Calculated properties

orthorhombic ZrCrGe in #62 by r2SCAN => magnetization M 0.0 Bohr magnetons per atom
orthorhombic RbLiHfS3 in #63 by r2SCAN => formation enthalpy -1.7 eV atom⁻¹
trigonal Pt4Te7 in #156, (0001) face, slab: large by the study of adsorption in BEEF-vdW (on RPBE's structures) => σ(E_ads) of OH from the BEEF-vdW ensemble 0.26 eV, σ(E_ads) of OOH from the BEEF-vdW ensemble 0.37 eV, BEEF-vdW ensemble standard deviation of E_ads(OH) − E_ads(OOH) 0.18 eV
monoclinic Li23CuHf12O36 in #5 by r2SCAN => density 6.79 g/cm³, energy relative to competing phases 15 meV per atom, atomisation energy per atom 5.99 eV atom⁻¹
orthorhombic Rb2Ir2PtGe3 in #63 by r2SCAN => bulk modulus B 45 GPa
BaWSe4 in Pnma by HSE06 => calculated Eg (direct) 1.75 eV, calculated band gap including spin-orbit coupling 1.61 eV, density 5.33 g/cm³, energy relative to competing phases 174 meV per atom
monoclinic AgFeMo2O8 in #15 by r²SCAN+U => formation enthalpy -1.7 eV atom⁻¹
Dy3Os4Zn5Al7 in P63/mmc, (10-10) surface by r2SCAN => surface energy σ 1.4 J/m^2
tetragonal Zr3Ni4Sn3 in #119, (116) face, non-spin-polarized by r2SCAN => surface energy σ 1.8 J/m^2
hexagonal Hf2TaW3 in #194, (10-13) face by r2SCAN => surface energy σ 2.9 J/m^2
Li19Ga8C48 in P-3m1 by r²SCAN+rVV10 => G 85 GPa, elastic modulus (E) 206 GPa
tetragonal Cs3KIrSi22 in #131 by r2SCAN => magnetization M 0.0 Bohr magnetons per atom